First-principles data

Task: estimate the RPBE//rev-vdW-DF2 result for the surface step SiHI₃* → SiHI₂* + I* on the Ni termination of δ-Ni₂Si(100) (cell axes b < a < c) covered beforehand with 2.9 PF₃ per nm² (1.05 nm² cell) (remark: the layer rearranges into a higher form than its reference, and a lower one may exist; an adsorbate has partly split; an adsorbed state may be short-lived).
Answer: ETS − EIS, with the adsorbed reactant as initial state 0.25 eV

Q: What does r2SCAN on HSE06 geometries give for Al on Hf's site next to Nb on Hf's site in monoclinic HfO2 (P21/c) (charge +1, spin 1/2, about C1 symmetry, nucleus: Al with 6 O at 1.84 to 2.09 Å, part of the defect, 2.07 Å from the atom with the most spin) (remark: a lower, rearranged state exists; the isotropic part lacks core polarization)?
A: The ²⁷Al Fermi contact coupling A_iso is -17.0 MHz and the axial part b of the aluminum-27 hyperfine interaction (A∥ = A_iso + 2b) is 0.68 MHz.

Task: estimate the binary-encounter-Bethe (BEB) theory on G0W0 levels//ωB97X-D3(BJ) result for gaseous SiF3(OPh) (name: trifluoro(phenoxy)silane) (remark: not checked against measurements).
Answer: ⟨σ_ion v⟩ for Maxwellian electrons at kT_e = 2 eV 4e-16 m³/s, ⟨σ_ion v⟩ for Maxwellian electrons at kT_e = 3 eV 3.1e-15 m³/s, ⟨σ_ion v⟩ for Maxwellian electrons at kT_e = 5 eV 2.1e-14 m³/s and ⟨σ_ion v⟩ for Maxwellian electrons at kT_e = 10 eV 1.2e-13 m³/s

Q: What does harmonic transition-state theory on RPBE//rev-vdW-DF2 give for the reaction ZrF₄* + AlI₂* → AlFI₂* + ZrF₃* on Al-terminated D023-ZrAl₃(110)?
A: The log10 of the forward rate coefficient in s⁻¹ per surface site at 200 °C, for unit coverages of the reactants is 6.8, the log10 of the forward rate coefficient in s⁻¹ per surface site at 300 °C, for unit coverages of the reactants is 8.0, the log10 of the forward rate coefficient in s⁻¹ per surface site at 400 °C, for unit coverages of the reactants is 8.8 and the log10 kb (s⁻¹ per site, unit coverages) at 300 °C is 10.8.

Task: estimate the r2SCAN-D4//ωB97X-D3(BJ) result for the gas-phase dissociative electron attachment e⁻ + SiF3(hmds) → SiF2(hmds)⁻ + F (hmds: bis(trimethylsilyl)amido) (remark: not checked against measurements).
Answer: thermodynamic energy threshold E_thr at 0 K 5.12 eV

Task: estimate the r2SCAN+rVV10 result for polar orthorhombic (Pca21) Hf₀.₅Zr₀.₅O₂ with Gd on 6.25% of the cation sites and compensating vacancies on 1.56% of the O sites (clamped to the polar phase's (001) plane at +2% biaxial strain, in its own lowest orientation, one quasi-random Hf15Zr15Gd2O63 cell) (remark: not checked against measurements).
Answer: shortest lattice parameter of the pseudocubic cell 5.000 Å, intermediate edge length of the pseudocubic cell 5.159 Å and largest of the three pseudocubic cell lengths 5.374 Å

Task: estimate the DD-r2SCAN result for a Sb atom occupying a N lattice site in wurtzite aluminium nitride (net spin 0 μB at charge +4 and 1 μB at charge +3, in a metastable form at charge +3) (remark: one charge is never the lowest (negative U); the spin is unsure; a lower electronic state was found; an unsure charge correction; such barriers missed their lab check, and real ones can be far lower).
Answer: classical barrier for hole capture at charge state +3 (configuration-coordinate diagram) 0.00 eV and Marcus hole-capture barrier, q = +3 0.04 eV

Task: estimate the DFT-r2SCAN result for the 13 O atoms (those within 4 Å of the defect) at an O vacancy (charge 0; the missing O was bonded to 2 In, 1 Ga and 1 Zn; nearest metals Zn at 1.7 Å, Ga at 1.7 Å, In at 2.4 Å, In at 2.4 Å and Ga at 3.3 Å) in amorphous indium gallium zinc oxide with an atomic ratio of In:Ga:Zn = 4:1:1 (remark: not checked against measurements; a learned potential made the glass).
Answer: average O 1s XPS binding-energy shift (initial-state approximation, referenced to the same atoms without the defect) 0.06 eV